DFT results

Crystal; Space group; System; experiment; Theory; Remark; Result
solid Zr(C8H8F3)2Cl2 (C8H8F3 has SMILES FC(F)(F)CC[c-]1cccc1); -; molecular crystal, space group C2/c, 2 formula units per primitive cell; -; r²SCAN-D4//rev-vdW-DF2; the same calculation in rev-vdW-DF2 missed its lab check on differences between like compounds; "ΔE_sub (static, no vibrations) 141.3 kJ mol⁻¹; molar enthalpy of sublimation at T = 298 K, taken as the electronic sublimation energy minus 2RT 136.4 kJ mol⁻¹; van der Waals (D4) contribution to the static-lattice sublimation energy 70.5 kJ mol⁻¹"
HF2⁻-induced splitting of AlF2(H2O)-OAl(OH)2(H2O) (Al2O3 model cluster) at its Al–O bond under aqueous conditions; -; 3 further explicit waters, etchant at 1 mol/L, a path on which the metal first binds the new group; -; r²SCAN-D4/SMD//B3LYP-D4; "this method missed its lab check; includes the metal's uptake of water; the metal may hold too few waters; forms with a further bridge, which can be much lower, were left out"; "G(reactant complex) − G(separated reactants) at 25 °C -29.6 kJ mol⁻¹; ΔG‡(TS1) vs. separated reactants (Al–F formation, 25 °C) -16.2 kJ mol⁻¹; ΔG of the first intermediate (bond unbroken, new non-aqua ligand on the metal) vs. separated reactants at 25 °C -63.7 kJ mol⁻¹; Gibbs free energy of TS2 (Al–F bond formation with H transfer) relative to the separated reactants at 25 °C -38.9 kJ mol⁻¹; second-intermediate free energy referenced to the free reactants (bond not yet broken, entering group other than water bonded to the metal, 25 °C) -75.6 kJ mol⁻¹; relative Gibbs energy of TS3 (Al-O scission, 25 °C, separated reactants = 0) -47.6 kJ mol⁻¹"
orthorhombic NiSi (nickel monosilicide); Pnma; (001)-oriented surface, outer planes as cut: Si/Ni/Ni/Si at depths of 0.0/0.6/1.3/1.9 Å, axes: 5.2 × 3.4 × 5.6 Å; NiSi (Pnma): work function 4.82 eV; RPBE//rev-vdW-DF2; not checked against measurements; workfunction 4.42 eV
unmodified silver (111); -; ordered monolayer of the carboxylic acid C13H26O2 (R-COOH → RCOO* + ½ H2, R = dodecyl), 3.97 molecules per nm², 2 per cell; -; optB88-vdW on rev-vdW-DF2 geometries; not checked against measurements; per-molecule reaction energy ΔE_r (from the uncoated surface and gaseous reactant, ΔE_r < 0 favorable) -1.70 eV
three-coordinated Si bonded to one Ge, one O and one Si near the interface of HfO2/SiO2 on Si0.75Ge0.25(001) biaxially strained to Si; -; 0.6 Å into the Si0.75Ge0.25 from interface 1, the upper (001) face of Si0.75Ge0.25 against SiO2, total charge 0, reaction: Si-H → bare Si + H on a nearby anion; -; HSE06; "one path at one site in one model; this method missed its lab check"; forward activation energy 3.31 eV
monoclinic P21/c phase of ZrO2 with 4.69% uncompensated vacancies on the O sublattice; -; stress-free, Zr32O61 cell; -; r2SCAN; not checked against measurements; relative energy (polar Pca2_1 phase = 0) -40.2 meV per formula unit
electron-attachment-induced CO loss from gas-phase FeI2(CO)3 giving FeI2(CO)2⁻; -; -; -; ωB97M-V//ωB97X-D3(BJ); "not checked against measurements; a ground state's spin is unsure"; 0 K thermochemical threshold energy -2.66 eV
ruthenium (0001) surface, bare before adsorption, with 7.9 × 10¹⁴ Cl atoms/cm² adsorbed; -; removal of one surface atom as RuCl3(g), 0.76 nm² cell; -; r²SCAN+rVV10; "not checked against measurements; an upper bound"; lowest-energy removal cost among the sites examined, any ligands taken off the surface 7.35 eV
cubic BAs (boron arsenide); F-43m; Mn solute atom at an B lattice site, coherent TB on (111),, a rotation twin, charge -1; -; r2SCAN; -; "Bader charge of Mn at the site nearest the fault plane 0.79 e; shortest interatomic distance from Mn at the site adjacent to the fault plane (closest site) 2.311 angstrom; Q_Bader(Mn), far from the fault 0.79 e; nearest-neighbor distance of Mn far from the fault 2.308 angstrom"
amorphous InGaZnO4 of low density (5.24 g/cm³); -; "Ga atom (bonded to 4 O; 2.71 Å from the defect) at interstitial H (charge -1; as a hydroxyl; nearest metals Ga at 2.5 Å, Ga at 2.7 Å, In at 2.7 Å, Ga at 3.3 Å and Zn at 3.3 Å)"; -; r2SCAN; "not checked against measurements; a learned potential made the glass; metals trap two of the electrons, and in HSE06 such forms are almost never as stable as charge +1; includes a lasting rearrangement of the glass; without the cell's charged background, about 0.2 eV higher per unit of positive charge; with the core hole its sign may differ"; "Ga 1s XPS binding energy shift (initial-state approximation) referenced to the mean of all Ga sites in the defect-free film -0.09 eV; defect-induced initial-state shift in the Ga 1s binding energy of the same atom -0.05 eV"
gas-phase reaction [Ag(NH2)]2 → 2 Ag(NH2); -; -; -; a collision-limit estimate on r²SCAN-D4//PBE0-D3(BJ); not checked against measurements; "log10 of an upper bound on the high-pressure rate constant in s⁻¹ at 200 °C -1.4; log10 of an upper bound on the high-pressure rate constant in s⁻¹ at 300 °C 1.9; log10 of an upper bound on the high-pressure rate constant in s⁻¹ at 400 °C 4.3"
gaseous ZrS; -; name: zirconium monosulfide; -; r²SCAN-D4//ωB97X-D3(BJ); a ground state's spin is unsure; E_el(S = 1) − E_el(S = 0) -0.12 eV
reaction ScCp2Cl(g) + 4 Al(C2H5)3(g) → Al3Sc(s) + AlCl(g) + 2 CpH(g) + 12 C2H4(g) + 5 H2(g); -; -; -; ωB97M(2) with measured sublimation enthalpies and rev-vdW-DF2's formation energy of the solid; the same calculation in ωB97M-V missed its lab check; enthalpy of reaction at 298 K 13.01 eV
monoclinic P21/c Hf0.5Zr0.5O2 doped with 12.5% Ce on the cation sites; -; stress-free, one quasi-random Hf14Zr14Ce4O64 cell; -; r2SCAN; not checked against measurements; relative energy (polar Pca2_1 phase = 0) -28.4 meV per formula unit
Rh(211)-mediated conversion of Rh(cyclo[C(CH2)CHCHCHCH])(1,3-CHD)* to Rh(1,3-CHD)* and cyclo[C(CH2)CHCHCHCH]*; -; chd: 1,3-cyclohexadiene; -; rev-vdW-DF2; "this method puts whole depositions too far uphill; a bond is so stretched that an adsorbate may be little more than its pieces"; ΔE_r (each adsorbed species calculated separately) -0.69 eV
gaseous Hf(CF3)(OMe)3; -; name: trimethoxo(trifluoromethyl)hafnium; -; ωB97M-V//ωB97X-D3(BJ); "not checked against measurements; the ion is at best metastable; a dipole-bound anion wouldn't show in this basis"; electron affinity (adiabatic) -0.01 eV